DFT results

harmonic transition-state theory on r²SCAN+rVV10//rev-vdW-DF2 gives the surface step CH₂CCH(CH₂)O* + O* → CH₂CH(O)CCH* + OH* on the (100) face of iridium (remark: the same calculation in rev-vdW-DF2 missed its lab check on barriers) a log10 of the forward reaction rate per site in s⁻¹ at unit coverages and 200 °C of 5.0, a log10 of the forward reaction rate per site in s⁻¹ at unit coverages and 300 °C of 6.4, a log10 of the forward reaction rate per site in s⁻¹ at unit coverages and 400 °C of 7.3 and a log10 of the reverse rate constant in s⁻¹ at 300 °C, per site at unit coverages of 1.8.
harmonic transition-state theory on optB88-vdW//rev-vdW-DF2 predicts that the splitting of surface-bound SiHCl₃ into surface-bound SiHCl₂ and Cl on the Ni/Si-terminated (111) face of NiSi already carrying 7.8 adsorbed nickel atoms per square nanometer (simulation cell of 1.16 nm² in the surface plane) (remark: the same calculation in rev-vdW-DF2 missed its lab check on clean surfaces' barriers; an adsorbed state may be short-lived; it may split as it lands; only an estimate, as no saddle converged) has a log10(k1/s⁻¹), forward step, T = 200 °C of 10.4, a log10(k1/s⁻¹), forward step, T = 300 °C of 10.8 and a log10(k1/s⁻¹), forward step, T = 400 °C of 11.0.
harmonic transition-state theory on optB88-vdW//rev-vdW-DF2 predicts that the reaction Sc(Me-amd)2* → Sc(CH3NC(CH3)NCH2)(Me-amd)* + H* on Sc/Si-terminated ScSi(010) (axes c < a < b) (Me-amd: N,N'-dimethylacetamidinate) (remark: the same calculation in rev-vdW-DF2 missed its lab check on barriers) has a log10(k1/s⁻¹), forward step, T = 200 °C of 3.7, a log10(k1/s⁻¹), forward step, T = 300 °C of 5.3, a log10(k1/s⁻¹), forward step, T = 400 °C of 6.4 and a log10 of the reverse rate constant in s⁻¹ at 300 °C, per site at unit coverages of 4.1.
harmonic transition-state theory on optB88-vdW//rev-vdW-DF2 gives the reaction Mo(CH2CHCH2)Cp(CO)2* → Mo(CH2CHCH2)Cp(CO)* + CO* on Mo(110) precovered with 4.6 NH per nm² (1.75 nm² cell) (remark: the same calculation in rev-vdW-DF2 missed its lab check on clean surfaces' barriers; the barrier may be too high, as the path starts above the reactants' lowest state; may be too fast, as any rise to the separated fragments isn't counted) a log10(k1/s⁻¹), forward step, T = 200 °C of 6.0, a log10(k1/s⁻¹), forward step, T = 300 °C of 7.2, a log10(k1/s⁻¹), forward step, T = 400 °C of 8.0 and a log10 of the reactive sticking probability at 300 °C, assuming no blocking by the layer of 0.0.
harmonic transition-state theory on r²SCAN+rVV10//rev-vdW-DF2 predicts that Ni(CH₂CHCH₂)* dissociation to Ni* + CH₂CHCH₂* on the Si-terminated (111) surface of NiSi₂ with a precoverage of 7.8 Si per nm² (simulation cell of 1.15 nm² in the surface plane) (remark: the same calculation in rev-vdW-DF2 missed its lab check on clean surfaces' barriers; the surface itself rearranges; the saddle has no imaginary mode on a rigid slab; DFT didn't follow the whole path) has a log10(k1/s⁻¹), forward step, T = 200 °C of -0.3, a log10(k1/s⁻¹), forward step, T = 300 °C of 2.2, a log10(k1/s⁻¹), forward step, T = 400 °C of 4.0 and a log10 of the reverse rate constant in s⁻¹ at 300 °C, per site at unit coverages of -2.4.
harmonic transition-state theory on optB88-vdW//rev-vdW-DF2 predicts that IrCl(CO)₃* → IrCl(CO)₂* + CO* on CH₃CH(CH₂)CH₃-precovered (2.0 nm⁻²) Al/Ir-terminated IrAl(110) (simulation cell of 1.02 nm² in the surface plane) (remark: the same calculation in rev-vdW-DF2 missed its lab check on clean surfaces' barriers; a bond is so stretched that an adsorbate may be little more than its pieces; an adsorbed state may be short-lived; it may split as it lands; may be too fast, as any rise to the separated fragments isn't counted; further bonds break past the saddle) has a log10(k1/s⁻¹), forward step, T = 200 °C of 9.4, a log10(k1/s⁻¹), forward step, T = 300 °C of 10.0 and a log10(k1/s⁻¹), forward step, T = 400 °C of 10.5.
harmonic transition-state theory on rev-vdW-DF2 predicts that the reaction Ru(dmpd)2* → Ru(dmpd)* + dmpd* on Ru(10-15) precovered with 1.2 dmpd per nm² (1.69 nm² cell, dmpd: 2,4-dimethylpentadienyl) (remark: this method missed its lab check on clean surfaces' barriers; an adsorbed state may be short-lived; a lower path may have been missed; the saddle is mainly another motion than the bond's breaking; may be too fast, as any rise to the separated fragments isn't counted; DFT didn't follow the whole path) has a log10(k1/s⁻¹), forward step, T = 200 °C of 9.2, a log10(k1/s⁻¹), forward step, T = 300 °C of 10.0 and a log10(k1/s⁻¹), forward step, T = 400 °C of 10.5.
harmonic transition-state theory on RPBE//rev-vdW-DF2 predicts that ZrCl₃(ads) → ZrCl₂(ads) + Cl(ads) on Al-terminated D023-ZrAl₃(110) has a log10(k1/s⁻¹), forward step, T = 200 °C of 8.7, a log10(k1/s⁻¹), forward step, T = 300 °C of 9.4, a log10(k1/s⁻¹), forward step, T = 400 °C of 9.8 and a log10 of the reverse rate constant in s⁻¹ at 300 °C, per site at unit coverages of 5.9.
harmonic transition-state theory on optB88-vdW//rev-vdW-DF2 predicts that splitting of Hf(NH₂)F* into HfF* + NH₂* on the mixed hafnium/nitrogen-terminated HfN(100) surface (remark: the same calculation in rev-vdW-DF2 missed its lab check on barriers) has a log10(k1/s⁻¹), forward step, T = 200 °C of -3.1, a log10(k1/s⁻¹), forward step, T = 300 °C of -0.4, a log10(k1/s⁻¹), forward step, T = 400 °C of 1.6 and a log10 of the reverse rate constant in s⁻¹ at 300 °C, per site at unit coverages of 11.3.
harmonic transition-state theory on RPBE//rev-vdW-DF2 gives CCCHCO* dissociation into CHCC* and CO* on Rh(100) a log10(k1/s⁻¹), forward step, T = 200 °C of 8.0, a log10(k1/s⁻¹), forward step, T = 300 °C of 8.9, a log10(k1/s⁻¹), forward step, T = 400 °C of 9.5 and a log10 of the reverse rate constant in s⁻¹ at 300 °C, per site at unit coverages of 4.0.
harmonic transition-state theory on rev-vdW-DF2 gives Al(C₂H₅)I* → Al(C₂H₅)* + I* on θ-CuAl₂(101) (Al/Cu-terminated) (remark: this method missed its lab check on barriers) a log10(k1/s⁻¹), forward step, T = 200 °C of 9.8, a log10(k1/s⁻¹), forward step, T = 300 °C of 10.3, a log10(k1/s⁻¹), forward step, T = 400 °C of 10.6 and a log10 of the reverse rate constant in s⁻¹ at 300 °C, per site at unit coverages of 9.0.
harmonic transition-state theory on r²SCAN+rVV10//rev-vdW-DF2 predicts that the surface reaction Al(dmap)Cl₂* -> AlCl₂* + dmap* over the Al-terminated (101̄1) surface of Ni₂Al₃ (dmap: 1-dimethylamino-2-propoxide) (remark: the same calculation in rev-vdW-DF2 missed its lab check on barriers; DFT didn't follow the whole path) has a log10(k1/s⁻¹), forward step, T = 200 °C of -0.5, a log10(k1/s⁻¹), forward step, T = 300 °C of 2.0, a log10(k1/s⁻¹), forward step, T = 400 °C of 3.7, a log10 of the reverse rate constant in s⁻¹ at 300 °C, per site at unit coverages of 3.7 and a log₁₀ of the surface reaction probability per collision from the gas phase at 300 °C of 0.0.
harmonic transition-state theory on r²SCAN+rVV10//rev-vdW-DF2 predicts that the reaction TaF5* → TaF4* + F* on Si-terminated TaSi2(10-12) precovered with 6.5 CH3 per nm² (1.53 nm² cell) (remark: the same calculation in rev-vdW-DF2 missed its lab check on clean surfaces' barriers; the surface itself rearranges; the layer rearranges into a higher form than its reference, and a lower one may exist; getting through the layer probably has a higher barrier; may be too fast, as any rise to the separated fragments isn't counted) has a log10(k1/s⁻¹), forward step, T = 200 °C of 5.1, a log10(k1/s⁻¹), forward step, T = 300 °C of 6.2, a log10(k1/s⁻¹), forward step, T = 400 °C of 7.0 and a log10 of the reactive sticking probability at 300 °C, assuming no blocking by the layer of -4.7.
harmonic transition-state theory on r²SCAN+rVV10//rev-vdW-DF2 gives the reaction CH3CCH2* → CH2CCH2* + H* on Al-terminated NiAl(100) (remark: the same calculation in rev-vdW-DF2 missed its lab check on barriers) a log10(k1/s⁻¹), forward step, T = 200 °C of 3.3, a log10(k1/s⁻¹), forward step, T = 300 °C of 4.9, a log10(k1/s⁻¹), forward step, T = 400 °C of 6.1 and a log10 of the reverse rate constant in s⁻¹ at 300 °C, per site at unit coverages of 0.2.
harmonic transition-state theory on optB88-vdW//rev-vdW-DF2 gives the reaction Sc(MeCp)3* → Sc(cyclo[C(CH2)CHCHCHCH])(MeCp)2* + H* on Al/Sc-terminated Al3Sc(111) precovered with 3.4 C2H5 per nm² (simulation cell of 2.03 nm² in the surface plane) (remark: the same calculation in rev-vdW-DF2 missed its lab check on clean surfaces' barriers; the surface itself rearranges; the layer rearranges into a higher form than its reference, and a lower one may exist; may be too fast, as any rise to the separated fragments isn't counted) a log10(k1/s⁻¹), forward step, T = 200 °C of 2.6, a log10(k1/s⁻¹), forward step, T = 300 °C of 4.3 and a log10(k1/s⁻¹), forward step, T = 400 °C of 5.5.
harmonic transition-state theory on RPBE//rev-vdW-DF2 gives the reaction Mo(N(CH3)2)4* → Mo(CH3NCH2)(N(CH3)2)3* + H* on Si-terminated Mo5Si3(110) a log10(k1/s⁻¹), forward step, T = 200 °C of 2.2, a log10(k1/s⁻¹), forward step, T = 300 °C of 4.1, a log10(k1/s⁻¹), forward step, T = 400 °C of 5.5, a log10 of the reverse rate constant in s⁻¹ at 300 °C, per site at unit coverages of 7.9 and a log₁₀ of the surface reaction probability per collision from the gas phase at 300 °C of -18.6.
harmonic transition-state theory on RPBE//rev-vdW-DF2 gives the step AlH(CH₃)* → AlH* + CH₃* on the (001) surface of η2-CuAl (b < c < a) with Al/Cu termination (remark: the barrier may be too low, as DFT didn't follow the whole path) a log10(k1/s⁻¹), forward step, T = 200 °C of 1.7, a log10(k1/s⁻¹), forward step, T = 300 °C of 3.6, a log10(k1/s⁻¹), forward step, T = 400 °C of 4.8 and a log10 of the reverse rate constant in s⁻¹ at 300 °C, per site at unit coverages of 5.2.
harmonic transition-state theory on rev-vdW-DF2 predicts that the reaction Ti(N(CH3)2)3(Cp)* + H* → Ti(N(CH3)2)2(Cp)* + HN(CH3)2* on Si-terminated C54-TiSi2(111) precovered with 13.2 H per nm² (1.82 nm² cell) (remark: this method missed its lab check on clean surfaces' barriers; the surface itself rearranges; the layer rearranges into a lower form than its reference; the layer has a lower arrangement that the search missed; the barrier may be too high, as the path starts above the reactants' lowest state; the layer rearranges into a higher form than its reference, and a lower one may exist; the search may have missed a lower arrangement of the layer; may include a further rebuilding of the surface; the barrier may be too low, as DFT didn't follow the whole path; a lower path may have been missed; DFT didn't follow the whole path; may be too fast, as any rise to the separated fragments isn't counted) has a log10 of the forward reaction rate per site in s⁻¹ at unit coverages and 200 °C of -21.9, a log10 of the forward reaction rate per site in s⁻¹ at unit coverages and 300 °C of -16.2 and a log10 of the forward reaction rate per site in s⁻¹ at unit coverages and 400 °C of -12.2.
harmonic transition-state theory on r²SCAN+rVV10//rev-vdW-DF2 predicts that the reaction Cu(vtms)* → Cu* + vtms* on Cu(111) (vtms: vinyltrimethylsilane, SiC5H12) (remark: the same calculation in rev-vdW-DF2 missed its lab check on barriers; DFT didn't follow the whole path) has a log10(k1/s⁻¹), forward step, T = 200 °C of 4.2, a log10(k1/s⁻¹), forward step, T = 300 °C of 5.7, a log10(k1/s⁻¹), forward step, T = 400 °C of 6.8 and a log10 of the reverse rate constant in s⁻¹ at 300 °C, per site at unit coverages of 12.1.
harmonic transition-state theory on RPBE//rev-vdW-DF2 predicts that the elementary step Si₃H₈* → SiH₃SiH₂* + SiH₃* over the Si termination of NbSi₂(101̄2) in the presence of preadsorbed chlorine (9.1 atoms/nm²) (simulation cell of 1.53 nm² in the surface plane) (remark: the surface itself rearranges; an adsorbed state may be short-lived; it may split as it lands; the layer has a lower arrangement that the search missed; the layer rearranges into a higher form than its reference, and a lower one may exist; the search may have missed a lower arrangement of the layer; may include a further rebuilding of the surface; getting through the layer probably has a higher barrier; only an estimate, as no saddle converged; the reactant is unbound in this method, so this means little) has a log10(k1/s⁻¹), forward step, T = 200 °C of -16.3, a log10(k1/s⁻¹), forward step, T = 300 °C of -11.8 and a log10(k1/s⁻¹), forward step, T = 400 °C of -8.6.
harmonic transition-state theory on optB88-vdW//rev-vdW-DF2 predicts that the reaction SiClF* → SiF* + Cl* on Si-terminated ZrSi₂(021) (axes c < a < b) (remark: the same calculation in rev-vdW-DF2 missed its lab check on barriers; the barrier may be too low, as DFT didn't follow the whole path; the saddle is mainly another motion than the bond's breaking) has a log10(k1/s⁻¹), forward step, T = 200 °C of 9.1, a log10(k1/s⁻¹), forward step, T = 300 °C of 9.7, a log10(k1/s⁻¹), forward step, T = 400 °C of 10.0 and a log10 of the reverse rate constant in s⁻¹ at 300 °C, per site at unit coverages of 4.1.
harmonic transition-state theory on RPBE//rev-vdW-DF2 predicts that the splitting of surface-bound SiClF into surface-bound SiCl and one fluorine adatom on the molybdenum/silicon-terminated (110) face of tetragonal MoSi₂ has a log10(k1/s⁻¹), forward step, T = 200 °C of 4.4, a log10(k1/s⁻¹), forward step, T = 300 °C of 5.9, a log10(k1/s⁻¹), forward step, T = 400 °C of 7.0 and a log10 of the reverse rate constant in s⁻¹ at 300 °C, per site at unit coverages of 7.0.
harmonic transition-state theory on optB88-vdW//rev-vdW-DF2 predicts that the surface reaction cyclo[CCCCHCH]* → CCHCHCC* over the Si/Ti-terminated (0001) plane of Ti₅Si₃ (remark: the same calculation in rev-vdW-DF2 missed its lab check on barriers; the program warned about an electronic state) has a log10(k1/s⁻¹), forward step, T = 200 °C of -0.2, a log10(k1/s⁻¹), forward step, T = 300 °C of 2.2, a log10(k1/s⁻¹), forward step, T = 400 °C of 3.8 and a log10 kr (s⁻¹) for the reverse reaction at 300 °C of 8.5.
harmonic transition-state theory on r²SCAN+rVV10//rev-vdW-DF2 gives the reaction RhCl₃* → RhCl₂* + Cl* on Si-terminated MnP-type RhSi(011) (axes b < a < c) precovered with 15.2 H per nm² (simulation cell of 1.58 nm² in the surface plane) (remark: the same calculation in rev-vdW-DF2 missed its lab check on clean surfaces' barriers; an adsorbed state may be short-lived; the saddle has no imaginary mode on a rigid slab; may be too fast, as any rise to the separated fragments isn't counted) a log10(k1/s⁻¹), forward step, T = 200 °C of 4.4, a log10(k1/s⁻¹), forward step, T = 300 °C of 5.7 and a log10(k1/s⁻¹), forward step, T = 400 °C of 6.7.
harmonic transition-state theory on rev-vdW-DF2 predicts that the reaction Ru(EtCp)2* → Ru(cyclo[C(CHCH3)CHCHCHCH])(EtCp)* + H* on Al-terminated RuAl(100) precovered with 1.9 (EtCp) per nm² (simulation cell of 1.61 nm² in the surface plane) (remark: this method missed its lab check on clean surfaces' barriers; the layer has a lower arrangement that the search missed; the layer rearranges into a higher form than its reference, and a lower one may exist; the search may have missed a lower arrangement of the layer; may be too fast, as any rise to the separated fragments isn't counted) has a log10(k1/s⁻¹), forward step, T = 200 °C of -3.9, a log10(k1/s⁻¹), forward step, T = 300 °C of -1.1, a log10(k1/s⁻¹), forward step, T = 400 °C of 0.9 and a log10 of the reactive sticking probability at 300 °C, assuming no blocking by the layer of -11.3.
harmonic transition-state theory on rev-vdW-DF2 gives the reaction RhCl3* → RhCl2* + Cl* on Al/Rh-terminated RhAl(110) precovered with 15.8 Rh per nm² (1.01 nm² cell) (remark: this method missed its lab check on clean surfaces' barriers; the surface itself rearranges; it may split as it lands; may be too fast, as any rise to the separated fragments isn't counted) a log10(k1/s⁻¹), forward step, T = 200 °C of 10.7, a log10(k1/s⁻¹), forward step, T = 300 °C of 11.1 and a log10(k1/s⁻¹), forward step, T = 400 °C of 11.3.
harmonic transition-state theory on r²SCAN+rVV10//rev-vdW-DF2 gives the reaction cyclo[CH(SiH3)CHCHCHCH]* → (Cp)* + SiH3* on Si-terminated HfSi(210) (axes b < c < a) (remark: the same calculation in rev-vdW-DF2 missed its lab check on barriers) a log10(k1/s⁻¹), forward step, T = 200 °C of 8.9, a log10(k1/s⁻¹), forward step, T = 300 °C of 9.7, a log10(k1/s⁻¹), forward step, T = 400 °C of 10.2, a log10 of the reverse rate constant in s⁻¹ at 300 °C, per site at unit coverages of 4.0 and a log₁₀ of the surface reaction probability per collision from the gas phase at 300 °C of 0.0.
harmonic transition-state theory on r²SCAN+rVV10//rev-vdW-DF2 gives the reaction Co(tmeda)Cl* → Co(tmeda)* + Cl* on Co/Si-terminated CoSi2(110) (tmeda: tetramethylethylenediamine) (remark: the same calculation in rev-vdW-DF2 missed its lab check on barriers; only an estimate, as no saddle converged) a log10(k1/s⁻¹), forward step, T = 200 °C of 13.0, a log10(k1/s⁻¹), forward step, T = 300 °C of 13.1, a log10(k1/s⁻¹), forward step, T = 400 °C of 13.1 and a log10 of the reverse rate constant in s⁻¹ at 300 °C, per site at unit coverages of 6.9.
harmonic transition-state theory on RPBE//rev-vdW-DF2 predicts that MoOCl₄* dissociation into MoCl₄* and O* on Si-terminated Mo₃Si(110) with 5.2 preadsorbed I atoms per nm² (simulation cell of 1.35 nm² in the surface plane) (remark: the layer rearranges into a higher form than its reference, and a lower one may exist; may be too fast, as any rise to the separated fragments isn't counted) has a log10(k1/s⁻¹), forward step, T = 200 °C of -10.1, a log10(k1/s⁻¹), forward step, T = 300 °C of -6.3, a log10(k1/s⁻¹), forward step, T = 400 °C of -3.6 and a log10 of the reactive sticking probability at 300 °C, assuming no blocking by the layer of -20.3.
harmonic transition-state theory on rev-vdW-DF2 predicts that MoP(PF₃)₄(ad) → Mo(PF₃)₄(ad) + P(ad) on β-Mo₂N(001) (Mo/N-terminated) (remark: this method missed its lab check on barriers; a pose with a barely broken bond is lower; only an estimate, as no saddle converged) has a log10(k1/s⁻¹), forward step, T = 200 °C of 12.0, a log10(k1/s⁻¹), forward step, T = 300 °C of 12.1 and a log10(k1/s⁻¹), forward step, T = 400 °C of 12.1.